{"formula": "tetragonal Sc2HfIn", "sg": "P4/mmm, No. 123", "xc": "DFT-r2SCAN", "elastic Debye temperature [K]": 300.0}
{"formula": "VSiC2", "sg": "R3m", "xc": "DFT-PBEsol", "elastic Debye temperature [K]": 734.8}
{"formula": "In2Al3PAs4", "sg": "Imm2", "xc": "MACE-MPA-0+D3(BJ) (machine-learned potential)", "elastic Debye temperature [K]": 300.6}
{"formula": "Cs2SCl4Br2", "sg": "I4/mmm", "xc": "DFT-HSE06", "elastic Debye temperature [K]": 129.9}